Simulation summary

formula	symmetry	case	functional	remark	result
SrMg2PtIn	I4mm	neutral In-on-Pt antisite, 25-atom cell, from the pure elements	DFT-PBEsol	-	E_f 1.26 eV
V2Co5Ni	I4/mmm	-	BEEF-vdW	doubtful: it includes the strain energy of another functional's geometry	heat of formation -0.14 eV per atom
ZnN6	C2	phosphorus-for-zinc substitution (P(Zn)), doped with 12.5% phosphorus	DD-PBE0	-	computed width of the largest electronic gap close to EF 3.299 eV; computed E_gap (HOMO-LUMO) 3.299 eV; net spin magnetization integrated over the cell 1 Bohr magnetons; highest spin moment of any atom 0.220 Bohr magnetons
Fe3Co (100)	P4/nmm	5.6 Å thick	DFT (r2SCAN)	-	density of states N(E) averaged over approximately EF ± 0.2 eV 0.649 states/eV per atom; spin polarization near EF -55.64 %; highest spin moment of any atom 3.212 Bohr magnetons
V3S2	I4/mmm	-	rVV10	-	B0 77 GPa
ordered Ta2Ge0.5Si0.5 (101)	P4/mcc	3.9 Å thick	hybrid DFT (HSE06)	-	density of states N(E) averaged over approximately EF ± 0.2 eV 0.574 states/eV per atom
K2H2SeS	P1	-	DFT-PBEsol	-	heat of formation -0.69 eV per atom
MgGaAlO4	C2/m	neutral vacancy on the gallium sublattice (V(Ga)), vs. pure elements, 42 atoms/cell	hybrid DFT (HSE06)	doubtful: it includes the strain energy of another functional's geometry	E_f 9.38 eV
In4PSb3	R3m	(11-20) surface, 6.7 Å film	DFT-PBEsol	-	computed lowest direct bandgap 0.547 eV
Sn2InSbTe5	P2_1	nanosheet, 2L	DFT (r2SCAN)	-	ionization energy 4.59 eV
CuPN2	Fdd2	-	PET-MAD-S 1.6 (machine-learned potential)	-	volume per atom 9.5 A^3/atom
Ta2CoAl3	R-3m	-	AM05	-	density of states N(E) averaged over approximately EF ± 0.4 eV 0.758 states/eV per atom